Computed values

Formula, Case, Functional, Remark, Result
3C-silicon carbide, "barium incorporated on the carbon sublattice, net charge +4 per defect, number density 1 x 10^20/cm^3, scattering by free charge carriers excluded", HSE06 (partly with r2SCAN force constants) + T-matrix and Boltzmann transport, "the same calculation in r2SCAN missed its lab check on dopants that give free carriers; the defect's scattering is probably a little low; from a small supercell, whose images affect the defect strongly", lattice thermal conductivity at 300 K (with only the defect's force-constant change) 210 W/(m K)
diamond (carbon), calcium substitutional, HSE06, -, highest stable charge 2 e; lowest stable charge -2 e
"biaxially strained H-covered Si(001)-(2×1), ε = +3.0%", "reaction H* + H* → H2(g) (recombinative desorption) at the two atoms of one dimer (Si-H and Si-H), surface cell area 2.51 nm²", HSE06-D3(BJ)//r2SCAN+rVV10, r2SCAN+rVV10 missed its lab check on barriers, activation barrier 2.63 eV; reverse barrier (from the adsorbed products) 0.55 eV
reaction Si2H6* → 2 SiH3* on Si-terminated tetragonal MoSi2(112) precovered with 16.9 Si per nm², 1.24 nm² surface supercell, r2SCAN+rVV10//rev-vdW-DF2, the same calculation in rev-vdW-DF2 missed its lab check on clean surfaces' barriers; the layer has a lower arrangement that the search missed; the surface itself rearranges; counts from the reactant's rearranged layer, "energy of the transition state relative to the gas-phase reactant 0.41 eV; energy of the transition state less that on the clean surface, both relative to the gas 0.26 eV"